First-principles data

trigonal barium disilicide (P-3m1); AM05; mean density of states in a window of roughly ±0.4 eV centred on E_F 0.324 states/eV per atom
AlZn₂Ag₉ (P4/mmm), neutral V_Ag center (site 3 of 4), 24-atom host supercell; r2SCAN meta-GGA; mean density of states in a window of roughly ±0.4 eV centred on E_F 0.282 states/eV per atom
Hf2SnSe5Te (Cm), neutral Sn-on-Hf antisite (next to 5 Se and 1 Te), 27-atom cell; MN15 (remark: doubtful); computed largest E_g near the Fermi energy 1.878 eV; computed HOMO-LUMO energy gap ΔE_HL 1.878 eV
NbTiSi₄ (C2/m); r²SCAN+D3(BJ); ΔE_f -0.53 eV/atom
CsBeBr3 (R3m), neutral Cu interstitial, 35-atom cell; N12; net spin magnetization integrated over the cell 0.998 μB; largest atomic spin magnetic moment 0.210 μB
Cr₇Se₈ (C2/m), Br_Se center (site 1 of 3), on 1 of 16 sublattice sites; DFT (PBEsol); cell parameter a 11.68 Å; lattice parameter b 7.419 Å; lattice parameter c 8.317 Å; mean dopant-site bond length (CN = 6) 2.826 Å; volume change per atom 0.567 %
Mo₄Nb₅(110) slab (I4/mmm), slab thickness = 6.8 Å; r2SCAN meta-GGA; E_vac − E_F 4.59 eV
SnRhLa(10-10) slab (P-62m), slab thickness = 19.3 Å; HSE06 hybrid DFT (remark: doubtful: it includes the strain energy of another functional's geometry); E_surf 1.09 J/m²
ZnCo₂Rh₉ (P4/mmm), neutral Oᵢ center, 48-atom host supercell; HSE06 hybrid DFT (remark: doubtful: the cells may be in different spin or electronic states, so their differences needn't come from the stated change); net spin magnetization integrated over the cell 26.33 μB
Ni₅Pt₃(11-20) slab (R3m), slab thickness = 6.6 Å; DFT (PBEsol); E_surf 2.31 J/m²
aluminum sulfide (I4₁md); HSE06 hybrid DFT; computed band gap E_g 4.25 eV; vs experimental value: Al2S3 (P61): band gap 4.1 eV
CdZn5S3Se3 (R3), neutral S vacancy (site 1 of 3), 24-atom cell, from the pure elements; SG4; formation energy 3.53 eV
KCaBr3 (R-3); r2SCAN meta-GGA; cell parameter a 7.625 Å; lattice parameter c 21.60 Å
Ni₂CoPt₁₂ (I4/m); EAM (force field); θ_D from elastic constants 270.2 K
AlPtW₃Nb₃ (R3); DFT (PBEsol); mean atomic volume 16.1 Å^3/atom
thorium monoantimonide(110) slab (Pm-3m), slab thickness = 8.1 Å; r2SCAN meta-GGA; nearest-neighbor distance averaged over all atoms 3.276 Å; slab thickness d between the centres of the outermost atoms 5.663 Å; minimum nearest-neighbour distance 3.197 Å